Calculated properties

hybrid DFT (HSE06) gives SnIn3Cu2 [#65] an E_f of 0.2 eV/atom.
MACE-MPA-0 (machine-learned potential) predicts that Hg5S2SeTe2 [#12] has a cell volume per atom of 26 Å³ per atom.